Computed values

According to GGA-PBEsol, the band of the Si-N stretch of NH2 bonded to Si (3 modes per cell) at the reacting site before the step N-H* + Hf(NEtMe)4 → N-Hf(NEtMe)3* + HNEtMe on α-cristobalite SiO2(101) with 4.9 NH2 per nm² (1.6 nm² cell) (remark: one of several forms of this termination) has a d_avg of the bonds involved in the stretching mode of 1.718 Å.